crystal & space group & system & functional & remark & result \\
\hline
the gas-phase dissociative electron attachment e⁻ + Zr(vinyl)(NMe2)3 → Zr(vinyl)(NMe2)2 + NMe2⁻ & - & - & PBE0-D3(BJ)//ωB97X-D3(BJ) & not checked against measurements & thermochemical threshold at 0 K 3.24 eV \\
a 6-atom Ni cluster on bare GaN(10-10) & - & lowest form found, unreacted with the surface & r²SCAN+rVV10 & this method missed its lab check; the program warned about an electronic state; the flat form isn't level & binding energy of one atom to the rest of the adsorbed cluster, relative to an isolated adatom (positive if bound) 1.30 eV \\
α-Al$_2$O$_3$(0001) with mixed termination after chlorination, 5.1 terminal Cl and 5.1 bridging OH per square nanometre & - & C atom (in C2H5Zn; bonded to 2 H, C and Zn) of the adsorbed product of the step O-H* + ZnEt2 → O-ZnEt* + C2H6, adsorbate coverage of 0.73 per nm² & r²SCAN ΔSCF on r²SCAN+rVV10 geometries & its lab check passed, but had no case like this; the product may have lower forms & C 1s binding energy (referenced to the vacuum level of the adsorbate-free surface, calibrated to one measured line) 289.59 eV \\
polar orthorhombic (Pca21) ZrO2 with uncompensated vacancies on 1.56% of the O sites & - & (111) film at 0% biaxial strain, Zr32O63 cell, uniform polarization reversal with the polar and spacer layers swapping roles & r²SCAN+rVV10 & - & mean displacement of the anion sublattice relative to the cation sublattice 0.582 Å; mean effective charge of an anion over its switching displacement -2.00 e \\
Ge(111), with one H on each top Ge atom & - & etch step (*Ge)GeF3 + HF(g) + HF(g) → *GeH + GeF4(g) + HF(g) (HF breaking the last Ge-Ge back bond, with a second HF as the proton's relay; once the site has reacted with 2 HF), 1.25 nm² cell & HSE06-D3(BJ)//r²SCAN+rVV10 with a ωB97M-V cluster correction & r2SCAN+rVV10 missed its lab check on barriers; may include the relief of strain in an etched pit; other bonds change too & reverse barrier height (from an intermediate state) 1.13 eV \\
a-In-Zn-O (cation ratio In:Zn = 1:5) & - & Zn atom (neighbours O at 1.89 and 1.89 Å; H at 1.60 Å; nearest metal Zn at 2.81 Å; 1.6 Å from the defect) at an O vacancy holding two H (charge 0; as two H on metals; the missing O was bonded to 2 In and 2 Zn; nearest metals Zn at 1.9 Å, In at 2.2 Å, In at 2.5 Å, Zn at 2.7 Å and Zn at 3.6 Å) & r²SCAN ΔSCF & not checked against measurements; a learned potential made the glass & ΔE$_B$(Zn 2p) with respect to the pristine-film Zn average 0.96 eV \\
cubic cobalt disilicide (CoSi$_2$) & No. 225 & cubic fluorite, shear plane (110), shear direction [001], all other σ$_{ij}$ = 0 & r²SCAN & past the first instability in r2SCAN & lowest phonon frequency on a small supercell's q-grid at shear strain γ = 14% (zone-center acoustic modes omitted, negative for an unstable mode) -1.51 THz \\
α-cristobalite SiO2(101) with 4.9 single silanols per nm² & - & loss peak (mostly the O-H stretch of weakly hydrogen-bonded OH bonded to Si) in the infrared difference spectrum (after less before, reacting groups only, field normal to the surface, 20 cm-1 line width) of the step Hf-O-H* + SiMe3(NMe2) → Hf-O-SiMe3* + HNMe2 (earlier: HfCl4 binds at O-H and loses Cl as HCl, then H2O replaces the grafted group's Cl with OH, releasing HCl (three times)), 1.6 nm² cell & r²SCAN+rVV10 & not checked against measurements; the product may have lower forms & equivalent single-line IR intensity of the bleach (peak-height basis, per cell) 24 km/mol \\
4H-SiC & P63mc & interstitial Rh, 4H polytype, charge +2, spin 1/2, about Cs symmetry, nucleus: Si with 4 C at 1.87 to 1.90 Å, 4.02 Å from the atom with the most spin, mean of 2 alike & r²SCAN on HSE06 geometries & - & site spin magnetisation (Voronoi-cell integration) 0.007 electrons \\
reaction Sc(Me-amd)Cp2* → ScCp2* + Me-amd* on Al/Sc-terminated Al3Sc(111) precovered with 6.9 H per nm² & - & 2.03 nm² cell, Me-amd: N,N'-dimethylacetamidinate & harmonic transition-state theory on optB88-vdW//rev-vdW-DF2 & the same calculation in rev-vdW-DF2 missed its lab check on clean surfaces' barriers; the search may have missed a lower arrangement of the layer; any barrier to entering the layer is left out; only an estimate, as no saddle converged; may be too fast, as any rise to the separated fragments isn't counted; further bonds break past the saddle & log10 of the probability of reaction per impinging gas molecule at 300 °C, provided the layer does not block it -8.2 \\
m-hafnium dioxide & - & Sn substituting for Hf adjacent to Si substituting for Hf, charge -1, spin 1/2, about C1 symmetry, nucleus: Si with 4 O at 1.65 to 1.72 Å, part of the defect, 3.92 Å from the atom with the most spin & PBEsol on HSE06 geometries & this charge is never the stable one; the isotropic part lacks core polarization & isotropic part of the ²⁹Si hyperfine tensor -26.9 MHz; anisotropic ²⁹Si hyperfine constant b (A∥ = a + 2b) -1.05 MHz \\
SiGe cluster model Ge(GeH$_3$)(SiH$_3$)$_2$-H undergoing Ge-H oxidation by aqueous HO$_2$⁻ & - & single-step oxidation in 1 M etchant, 3 extra water molecules treated explicitly & LC-ωPBE-D3(BJ)/SMD//B3LYP-D4 & this method missed its lab check & Gibbs free energy of the reactant complex relative to the separated reactants at 25 °C 16.1 kJ/mol; ΔG‡ relative to separated reactants (Ge-O and H-O forming, Ge-H and O-O breaking, 25 °C) 152.3 kJ/mol; ΔG$_{PC}$ relative to isolated reactants (T = 25 °C) -329.7 kJ/mol \\